Zn3Sn2O7 [Cmc21, #36] by r2SCAN => net magnetic moment 0.00 μB per atom
KBa3Sn2TaO10 [P4/mmm, #123] by r2SCAN => net magnetic moment 0.00 μB per atom
MgZrRu2 [Fm-3m, #225] by r2SCAN => density 8.24 g/cm³, cohesive energy 5.32 eV/atom, states at Fermi level 0.844 per eV per atom
SrBe2BO4F [P31c, #159] by r2SCAN => density 4.16 g/cm³, energy above competing phases 124 meV/atom, cohesive energy 6.15 eV/atom
AgCuZnSiS4 [I-4, #82], (101)-oriented surface by r2SCAN+rVV10 => surface energy 0.68 J/m²
CsAlAs2SeS4 [P1, #1], Ge substitutional on As by the study of a defect (r2SCAN, against HSE06's band edges, with one trapped carrier's self-interaction removed) => dopant's formation energy in mid-gap 0.92 eV
PrPdGa2 [Cmcm, #63] by r2SCAN => formation energy -0.80 eV per atom
Ni8Nb15MoO48 [P1, #1] by r2SCAN+U => formation energy -2.60 eV per atom
KSbF5 [P1, #1] by r2SCAN+rVV10 => density 3.78 g/cm³, energy above competing phases 42 meV/atom, cohesive energy 3.92 eV/atom
CaHg2O2 [R-3m, #166] by r2SCAN => formation energy -1.50 eV per atom
Sr3Nb4O12F2 [C2/c, #15] by r2SCAN => net magnetic moment 0.00 μB per atom
LiZrTiTaC2S2 [P63mc, #186], (0001)-oriented surface by r2SCAN => surface energy 0.76 J/m²